Computed values

According to PET-OMat-S (machine-learned potential), Ti3MoC4 in I4/mmm has a lowest optical phonon at the zone centre (negative if imaginary) of 226.7 cm⁻¹. According to HSE06, the (001) surface plane of orthorhombic Au3Y in Pmmn (5.1 Å film) has a density of states within about 0.2 eV of the Fermi level of 0.302 states/eV per atom. According to PBEsol, the (10-10) surface plane of hexagonal AgHf6Sb2 in P-62m (13.3 Å film) has a work function of 4.06 eV. According to HSE06, the (010) surface plane of monoclinic HgAg2GeS3Se in Cm (7.9 Å film) has a mean distance to the nearest neighbour of 2.333 Å, a distance between the film's outermost nuclei of 8.031 Å and a shortest distance between two atoms of 2.145 Å. At the LDA level, S substituting for N in MgGa2GeN4 in I-42m (1 in 20) shows a calculated widest gap near the Fermi level of 1.960 eV and a calculated gap between filled and empty levels of 0.000 eV. At the MS1 level, the (0001) surface of U2N3 in P-3m1 (17.0 Å film) shows a net moment of 0.60 μB per atom. According to HSE06, Ba3SnO in Imma has a calculated gap between filled and empty levels of 0.035 eV. According to r²SCAN, Cd substituting for Tl (3-fold site) in Tl3NbO4 in Imm2 (1 in 12) has a lattice constant a of 6.155 Å, a lattice constant b of 8.369 Å, a lattice constant c of 6.639 Å, a mean distance from the doped site to its 3 nearest neighbours of 2.287 Å and a change in volume per atom of -0.216 %. At the PBEsol level, the (10-11) surface plane of rhombohedral Pd3Te4 in R-3m (3.5 Å film) (remark: doubtful) shows a work function of 4.77 eV. According to PBEsol, Ga3AlBAs5 in Cm has a mean electron mass of 0.29 electron masses. At the SevenNet-0 (machine-learned potential) level, trigonal Mg2SrP2O8 in P-3 shows a bulk modulus of 73 GPa. At the r²SCAN level, N substituting for O (next to 2 Al and 1 Ru) in RuAlO4 in P21/c (1 in 24) (remark: doubtful: the cells may be in different spin or electronic states, so their differences needn't come from the stated change) shows a substitution energy of 3.18 eV.